According to RPBE on r2SCAN geometries, the recoil ejection of GeF from the surface of clean Ge(100)-p(2×2) buckled-dimer surface after addition of 4.7 F atoms per nm² (GeF recoiling as a unit along the outward normal, bound to the surface by 3 Ge–Ge bonds, its Ge initially 1.64 Å below the uppermost atom, 1.28 nm² supercell at 0 K) (remark: the same calculation in r2SCAN missed its lab check on differences between elements' cohesive energies) has a frozen-fragment dissociation energy for loss of neutral GeF of 3.75 eV.
According to r2SCAN+rVV10 on r2SCAN geometries, the recoil ejection of O from the surface of fluorinated (-111) facet of m-ZrO2 carrying 18.0 F per nm² (O recoil at polar 50° from the outward normal, random open azimuth, O 1.89 Å below the topmost atom with 3 bonds to surface Zr atoms, 1.33 nm² slab cell, 0 K) (remark: not checked against measurements) has an energy cost of removing a neutral oxygen atom with all atomic positions fixed of 9.62 eV.
At the DFT (r2SCAN) level, the recoil ejection of SiHCl2 from the surface of H-passivated Si(111) (initially one H per top-layer Si) with HCl added at a coverage of 5.2 nm⁻² (T = 0 K, supercell area 1.15 nm², outward normal recoil of the whole SiHCl2 species, with its Si atom 2.82 Å deeper than the topmost atom and 1 Si–Si bond to the surface) (remark: this method missed its lab check on differences between elements' cohesive energies) shows a frozen-fragment dissociation energy for loss of neutral SiHCl2 of 2.94 eV.
At the RPBE on r2SCAN geometries level, the recoil ejection of Br from the surface of reconstructed clean m-HfO2(001) surface, subsequently with O exchanged for 2 Br (0.9 per nm²) (PKA: outermost Br with 1 Br–Hf bond to the surface, direction: outward normal, cell: 1.06 nm², temperature: 0 K) (remark: not checked against measurements) shows an energy cost of removing a neutral bromine atom with all atomic positions fixed of 4.52 eV.